Computed values

Crystal	Space group	Case	Method	Remark	Result
ZrHf3N3 (11-20) surface	No. 160	6.4 Å thin film	SevenNet-0 (machine-learned potential)	-	surface energy γ 1.60 J m⁻²
Sn5Ge7	No. 115	Sb(Ge) center (site 4 of 4), 1 out of 14	GGA-PBEsol	-	density of states N(E) averaged over approximately EF ± 0.4 eV 0.222 states/eV per atom
RbAuTe	P63/mmc	(11-20) surface, 9.4 Å film	MGGAC	-	ionization potential (IP) 4.74 eV
Hf3S4Te2	No. 12	-	SG4	-	density of states N(E) averaged over approximately EF ± 0.2 eV 0.147 states/eV per atom
Ga4InTe7	No. 31	neutral Ga(Te) center (site 4 of 4), 24-site supercell	DFT-LDA	-	computed width of the largest electronic gap close to EF 0.432 eV; computed electronic gap between occupied and empty levels 0.000 eV
Cu3AuAg6	C2	-	EAM (force field)	-	B0 121 GPa
Cu2Ta	No. 191	Hf(Ta) center, 1 out of 12	r2SCAN+SOC	-	density of states N(E) averaged over approximately EF ± 0.4 eV 0.305 states/eV per atom
PdHfSi (10-10) surface	No. 189	18.9 Å thin film	HSE	-	computed bandgap 0.00 eV
In3Al4P6As	Cm	neutral P vacancy (site 1 of 6), 42-atom cell, from the pure elements	DFT-LDA	doubtful: it includes the strain energy of another functional's geometry	energy of formation 3.37 eV
Ti2Al3	P4/m	(110) surface, 17.7 Å film	HSE	doubtful: it includes the strain energy of another functional's geometry	surface energy γ 2.42 J m⁻²
ScLa2Te2S2 (100) surface	No. 139	11.9 Å thin film	r2SCAN+D3(BJ)-ATM	-	work function φ 3.05 eV
Pt2Rh3Ru5	No. 156	-	PET-OMat-S (machine-learned potential)	-	modulus of rigidity (Hill average) 102.9 GPa; modulus of elasticity (Hill average) 273.2 GPa; second-order elastic constant C11 436.0 GPa; second-order elastic constant C12 175.6 GPa; second-order elastic constant C13 173.2 GPa; second-order elastic constant C33 455.9 GPa